{"formula": "aqueous H2O2 oxidation of Si–H in Si(SiH3)F2-H with NH3 present, a cluster model of Si", "case": "multi-step oxidation pathway, 3 extra explicit waters, 1 mol L⁻¹ pre-associated etchant", "xc": "ωB97M-V/SMD//B3LYP-D4", "remark": "this method missed its lab check; probably too high, as this functional overestimates saddles with a long O-O bond", "Gibbs energy of the second transition state relative to the separated reactants (H-O forms, Si-H breaks, O-O breaks and H transfer, 25 °C) [kJ/mol]": 55.9}
{"formula": "the aqueous cleavage of the Si-O bond of Si(CH2OH)(OH)2-OSiH3 (a cluster model of a low-k film or a silane's monolayer) by HF with H3O⁺", "case": "3 further explicit waters, etchant at 1 mol/L, its parts already together, associative path", "xc": "LC-ωPBE-D3(BJ)/SMD//B3LYP-D4", "remark": "this method missed its lab check; in ωB97M-V/SMD it lies below a neighboring minimum, so is no barrier from that side", "Gibbs energy of the second transition state relative to the separated reactants (H transfer, 25 °C) [kJ/mol]": 42.2, "Gibbs energy of the third transition state relative to the separated reactants (Si-O breaks, 25 °C) [kJ/mol]": 32.1}
{"formula": "the aqueous cleavage of the Si-Br bond of Si(SiH3)3-Br (a cluster model of silicon after a halogen's etch) by NH3", "case": "3 further explicit waters, etchant at 1 mol/L, associative path", "xc": "ωB97M-V/SMD//B3LYP-D4", "remark": "this method missed its lab check; no saddle was found, so a constrained structure stands in for it", "Gibbs energy of the second transition state relative to the separated reactants (Si-Br breaks, 25 °C) [kJ/mol]": 21.8}
{"formula": "HF2⁻ attack, with NH4⁺, on the Si-Si bond of SiHF-Si in water, at an edge site of a ten-atom Si cluster capped with H that models a Si(100) surface", "case": "associative route in 1 M pre-associated etchant with 3 extra explicit solvent waters", "xc": "ωB97M-V/SMD//B3LYP-D4", "remark": "this method missed its lab check; no saddle was found, so a constrained structure stands in for it", "Gibbs energy of the second transition state relative to the separated reactants (Si-Si breaks, 25 °C) [kJ/mol]": 55.4}
{"formula": "HF-induced splitting of SiH2(GeH3)-GeH3 (SiGe model cluster) at its Si–Ge bond under aqueous conditions", "case": "associative attack at 1 molar etchant, with 6 more water molecules included explicitly", "xc": "r2SCAN-D4/SMD//B3LYP-D4", "remark": "this method missed its lab check; no saddle was found, so a constrained structure stands in for it", "Gibbs energy of the second transition state relative to the separated reactants (Si-Ge breaks, 25 °C) [kJ/mol]": 90.8}
{"formula": "neutral hydrolysis of the Si-O bond of Si(CF3)(OH)2-OSiH3 in water (cluster model of a low-k film or silane monolayer)", "case": "microsolvated by 3 additional waters, in pure water, associative channel", "xc": "ωB97M-V/C-PCM//B3LYP-D4", "remark": "this method missed its lab check; in ωB97M-V/SMD it lies below a neighboring minimum, so is no barrier from that side", "Gibbs energy of the second transition state relative to the separated reactants (H transfer, 25 °C) [kJ/mol]": 42.5, "Gibbs energy of the third transition state relative to the separated reactants (H transfer, 25 °C) [kJ/mol]": 45.9}
{"formula": "Ge-Si bond breaking by OH⁻(aq) in SiGe modeled as a Ge(SiH3)2F-SiH3 cluster", "case": "associative attack at 1 molar etchant, with 3 more water molecules included explicitly", "xc": "ωB97M-V/C-PCM//B3LYP-D4", "remark": "this method missed its lab check; no saddle was found, so a constrained structure stands in for it", "Gibbs energy of the second transition state relative to the separated reactants (Ge-Si breaks, 25 °C) [kJ/mol]": 80.2}
{"formula": "aqueous Si-Br scission on post-halogen-etch Si (Si(SiH3)3-Br cluster) with F⁻ as the attacking species", "case": "associative attack at 1 molar etchant, with 2 more water molecules included explicitly", "xc": "PBE0-D3(BJ)/SMD//B3LYP-D4", "remark": "this method missed its lab check; no saddle was found, so a constrained structure stands in for it", "Gibbs energy of the second transition state relative to the separated reactants (Si-Br breaks, 25 °C) [kJ/mol]": -36.8}